[r2SCAN+U] Sr2NiUO6 (P21/c), (10-1) surface, ending in half a plane of O over half a plane of O and O, from the bulk band edges: EA = 3.77 eV
[DFT-HSE06] orthorhombic Cs2TeO4 (Pnma, no. 62), (101)-oriented surface, terminated by 2 O over Cs, from the bulk band edges: EA = 2.29 eV
[DFT-r2SCAN] Zn2SnGeP4 (I-4), (001) surface, ending in half a plane of ZnSn over 2 P, from the bulk band edges: EA = 3.31 eV
[DFT-HSE06] Cu2Al2Te3S (C2), (110) surface, ending in Cu over Te, from the bulk band edges: EA = 3.35 eV
[DFT-HSE06] orthorhombic LaPtO3 (Pbcm, no. 57), (010)-oriented surface, terminated by LaO2 over Pt, from the bulk band edges: EA = 4.88 eV
[DFT-HSE06] InGa2As3 (Cc), (101) surface, ending in As over InGa2As, from the bulk band edges: EA = 4.23 eV
[r2SCAN+rVV10] triclinic SbOF3 (P-1, no. 2), (001)-oriented surface, terminated by F over F and SbF, from the bulk band edges: EA = 6.55 eV
[DFT-HSE06] monoclinic Y2CoF8 (C2/m, no. 12), (001)-oriented surface, terminated by F (out of 3 F) over Co, from the bulk band edges: EA = 4.34 eV
[DFT-r2SCAN] monoclinic Ca2LuRuO6 (P2_1/c, no. 14), (010)-oriented surface, terminated by O over O and Ca, from the bulk band edges: EA = 4.62 eV
[DFT-r2SCAN] tetragonal Ba4HfTi3O12 (I4mm, no. 107), (110)-oriented surface, terminated by half a layer of O over Ba2Ti2O2, from the bulk band edges: EA = 3.57 eV
[r2SCAN+rVV10] C6H3B3F9K3 (P-1), (001) surface, ending in F over F and B, from the bulk band edges: EA = 1.94 eV
[DFT-r2SCAN] monoclinic Cd3O2S (Cc, no. 9), (33-1)-oriented surface, terminated by Cd over CdO2S, from the bulk band edges: EA = 5.53 eV
[DFT-HSE06] C2H4CuN8O2 (P-1), (100) surface, ending in H over 2 N, from the bulk band edges: EA = 4.19 eV
[DFT-HSE06] KNaNdNbO5 (P4/nmm), (101) surface, ending in Na over 2 O, from the bulk band edges (remark: 4f levels left out): EA = 0.31 eV
[r2SCAN+rVV10] stannite Cu2CdSiTe4, (101)-oriented surface, terminated by half a layer of Cd over Te, from the bulk band edges: EA = 4.05 eV
[r2SCAN+rVV10] C28H26Mn2N4O10 (P-1), (110) surface, ending in H over MnCH, from the bulk band edges: EA = 3.92 eV
[DFT-r2SCAN] Ca3Si2O7 (P21/c), (010) surface, ending in Ca over Ca, Ca and 3 O, from the bulk band edges: EA = 0.27 eV
[DFT-r2SCAN] orthorhombic MgTa2N4 (Cmcm, no. 63), (100)-oriented surface, terminated by 0.5 N (out of MgTa2N4) over MgTa2N3.5 (out of MgTa2N4) and MgTa2N4, from the bulk band edges: EA = 5.46 eV
[DFT-HSE06] Na2UO2(BO3) (Cmcm), (100) surface, ending in NaO over UO3B, from the bulk band edges: EA = 1.58 eV
[r2SCAN+rVV10] Ag2ZrTe3 (C2/m), (20-1) surface, ending in Te over Te and Zr, from the bulk band edges: EA = 4.53 eV
[DFT-r2SCAN] Sr6CaZr(BO3)6 (R-3), (10-11) surface, ending in O over B, from the bulk band edges: EA = 1.96 eV
[DFT-r2SCAN] monoclinic ZnSe2O5 (C2/c, no. 15), (11-1)-oriented surface, terminated by O over Se, from the bulk band edges: EA = 2.93 eV
[DFT-HSE06] pyrite-type ZnSe2, (110)-oriented surface, terminated by Se over Zn (out of Zn2Se2) and Se, from the bulk band edges: EA = 4.02 eV
[r2SCAN+rVV10] orthorhombic Ba2ZnSe3 (Pnma, no. 62), (100)-oriented surface, terminated by Ba over Se, half a layer of Ba, Se, Zn and Se, from the bulk band edges: EA = 0.94 eV
[r2SCAN+rVV10] monoclinic MoO2(NO3)2 (P2_1/c, no. 14), (100)-oriented surface, terminated by O over ON, from the bulk band edges: EA = 5.54 eV
[DFT-HSE06] C12H24MgO2 (P-1), (001) surface, ending in H over H2C, from the bulk band edges: EA = -0.21 eV
[DFT-r2SCAN] cubic Y3Au3Sb4 (I-43d, no. 220), (100)-oriented surface, terminated by 2 Sb over Y2Au2, from the bulk band edges: EA = 3.92 eV
[DFT-HSE06] hexagonal La3AgSiS7 (P6_3, no. 173), (10-10)-oriented surface, terminated by half a layer of Ag over S, from the bulk band edges: EA = 2.62 eV
[DFT-HSE06] monoclinic Ag3SnP7 (P2_1/m, no. 11), (010)-oriented surface, terminated by AgSnP over Ag, from the bulk band edges: EA = 3.62 eV
[DFT-r2SCAN] berthierite (FeSb2S4), (102)-oriented surface, terminated by Sb over S, from the bulk band edges: EA = 4.18 eV
[DFT-HSE06] MgZn7O8 (P3m1), (11-20) surface, ending in Zn4O4 over MgZn3O4, from the bulk band edges: EA = 4.31 eV
[r2SCAN+rVV10] Ba5Se4S (Immm), (010) surface, ending in Ba5Se4S over Ba5Se4S, from the bulk band edges: EA = 2.29 eV